We ran DFT (r2SCAN) on Ti2Sb (I4/mmm) and found that its exothermicity of the H₂ uptake reaction is 1.68 eV per molecule and its gravimetric H₂ uptake in the first step is 0.23 %.

We ran DFT (r2SCAN) on AlMoNd₂O₆(111) surface (P2₁/c) (remark: 4f levels left out) and found that its ionization potential is 3.91 eV.